Calculated properties

[PBEsol at r²SCAN's lattice] diamond cubic Si (Fd-3m, no. 227), O interstitial, defect charge 0, C2 point symmetry: mean distance from O to 2 Si neighbours (for the defect's O, 64-site cell, one k-point) = 1.635 Å